monoclinic HfO2 (space group P21/c), Si on Hf's site next to a vacancy of O, charge 0, at a 3-fold site of O, C1 symmetry
functional: RPBE at r2SCAN's lattice
mean Si–O distance (defect Si to 2 O neighbours): 1.738 angstrom